WC gives AgNiIn<sub>2</sub> [P-6m2, no. 187] a volume per atom of 17.9 Å³/atom.

BEEF-vdW predicts that InGaV2O8 [P-1] (2 + 2 superlattice) (remark: doubtful) has a direction-averaged hole mass m<sub>h</sub> (harmonic mean) of 2.921 m₀.

DFT-LDA gives a sheet of SiP an ionization energy of 6.20 eV.

DFT (PBEsol) gives FeCo2Ir2ZnGa2 [P4mm] (1 + 1 superlattice) a volume per atom of 12.4 Å³/atom.

HSE06 hybrid DFT predicts that BaMgCoGa<sub>2</sub> [P4/mmm, no. 123] has a DOS near E<sub>F</sub> (about ±0.4 eV) of 0.441 states/eV per atom.

BEEF-vdW predicts that TaPt<sub>2</sub>Ni [I4/mmm, no. 139] has a DOS near E<sub>F</sub> (about ±0.4 eV) of 0.516 states/eV per atom.

HSE06 hybrid DFT gives Na<sub>2</sub>Sr<sub>2</sub>ZnHgBi<sub>2</sub> [P-4m2, no. 115] (superlattice with 2/2 periodicity) a calculated E<sub>gap</sub> of 0.52 eV.

r2SCAN meta-GGA gives wurtzite-derived Zn<sub>2</sub>SbN<sub>3</sub> [Cmc2<sub>1</sub>, no. 36] a volume per atom of 13.0 Å³/atom.